Crystal & System & Functional & Remark & Result \\
\hline
the reaction CH3C* → CH3* + C* on Al/Ru-terminated RuAl(110) & - & RPBE//rev-vdW-DF2 & not checked against measurements & reaction energy with each species adsorbed separately 0.73 eV \\
N$_{2}$H$_{4}$(ad) → 2 NH$_{2}$(ad) on Ir(211) (CH$_{2}$CHCH$_{2}$ precoverage: 1.8 nm⁻²) & 1.09 nm² cell & rev-vdW-DF2 & not checked against measurements & reaction energy with each species adsorbed separately -2.49 eV \\
α-cristobalite SiO$_{2}$(101) with single silanols (one OH per surface Si) at 4.9 per nm² & reaction O-AlMe(OiPr)* + OH → O-Al(OH)(OiPr)* + Me (ligand's substitution by a radical; following O-H* + AlMe2(OiPr) → O-AlMe(OiPr)* + CH4; the grafted Al is bonded to one O and one OH of the surface), 1.63 nm² cell & ωB97M-V//r²SCAN+rVV10 with a CCSD(T) cluster correction & not checked against measurements & reaction energy ΔE, separated reactants → separated products -2.04 eV; product-complex energy relative to the separated reactants (products adsorbed, not yet desorbed) -2.32 eV; desorption energy of the volatile product 0.28 eV \\
reaction Ni(Me-amd)* + H* → Ni* + HMe-amd* on Al-terminated Ni2Al3(10-11) & HMe-amd: N,N'-dimethylacetamidine, Me-amd: N,N'-dimethylacetamidinate & optB88-vdW//rev-vdW-DF2 & this method puts whole depositions too far uphill & reaction energy with each species adsorbed separately 0.34 eV \\
CH$_{3}$OH(ads) → CH$_{2}$OH(ads) + H(ads) on Mo(110) at an I precoverage of 6.2 nm⁻² & 1.12 nm² cell & RPBE//rev-vdW-DF2 & not checked against measurements & reaction energy with each species adsorbed separately 0.39 eV \\
reaction Cu(cyclo[CCH2CH2CHCHCH2CH2CH])(hfac)* → Cu(hfac)* + cyclo[CCH2CH2CHCHCH2CH2CH]* on Al/Cu-terminated θ-CuAl2(101) & hfac: hexafluoroacetylacetonate & rev-vdW-DF2 & this method puts whole depositions too far uphill & reaction energy with each species adsorbed separately -0.60 eV \\
hydroxylated wurtzite ZnO(0001), with 5.6 bridging OH per nm² & reaction O-H* + O-Zn(OH)* → (O)2Zn* + H2O (condensation; following O-H* + ZnMe2 → O-ZnMe* + CH4 and then O-ZnMe* + H2O → O-Zn(OH)* + CH4; the grafted Zn is bonded to one O and one OH of the surface), 1.08 nm² cell & rev-vdW-DF2//r²SCAN+rVV10 & not checked against measurements; may be largely strain; the polar slab has an unscreened field & E$_{rxn}$ to fully separated products 1.89 eV; reaction energy to the adsorbed products, before desorption 1.04 eV; desorption energy of the volatile product 0.85 eV \\
step Al(CH$_{3}$)* → Al* + CH$_{3}$* on the Al-terminated NiAl(100) face & - & RPBE//rev-vdW-DF2 & this method puts whole depositions too far uphill & reaction energy with each species adsorbed separately 0.01 eV \\